First-principles data

Calculations on selenium-site fluorine in zinc-blende ZnSe (#216) (charge +1, F relaxed off the site) with DFT (r2SCAN) yield an off-center displacement of F of 0.62 Å.